Simulation summary

crystal & system & theory & remark & result \\
\hline
clean m-HfO$_2$(001) & C atom (bonded to O and 2 C, and to O of the surface) of intact adsorbed hexafluoroacetylacetone (enol), θ = 0.95 nm⁻² & r2SCAN on r2SCAN+rVV10 geometries & the surface is metastable, as it has a lower form; at best metastable, as a reacted form is lower; a bond of the surface opens & Q$_{Bader}$ of C (ground state) 1.15 e; net Bader charge of the core-ionized carbon atom, core-hole charge included -0.01 e; increase in the adsorbate's Bader electron population with the core hole (an overestimate of the charge transfer) 0.75 \\
Ru(0001), with a full layer of H in fcc hollows & C atom (in a molecule with no bond to the surface; bonded to 2 H, N and C; one of 2 alike) of intact adsorbed trimethyl(pyrrolidino)silane, coverage 0.99 per nm² & r2SCAN on r2SCAN+rVV10 geometries & - & Q$_{Bader}$ of C (ground state) 0.40 e \\
bare, distorted (100) surface of cubic TaN & C atom (bonded to 3 H and C; one of 6 alike) of intact adsorbed W(NtBu)2(NMe2)2, θ = 0.65 nm⁻² & r2SCAN on r2SCAN+rVV10 geometries & the thin slab distorts; the surface is metastable, as it has a lower form; at best metastable, as a reacted form is lower; a bond of the surface opens & Q$_{Bader}$ of C (ground state) 0.05 e; CLS_max − CLS_min for C 1s over like atoms (initial state) 0.54 eV \\
clean (0001) surface of hexagonal La$_2$O$_3$ & C atom (in C4F3; bonded to 2 C, and to La of the surface) of reacted hexafluorobutadiene (split into 3 × F (on La) and C4F3 (on La and O)), θ = 0.83 nm⁻² & r2SCAN on r2SCAN+rVV10 geometries & other products may be lower; a little less sure, as it converged slowly & net Bader charge of the core-ionized carbon atom, core-hole charge included -1.29 e; increase in the adsorbate's Bader electron population with the core hole (an overestimate of the charge transfer) 0.36 \\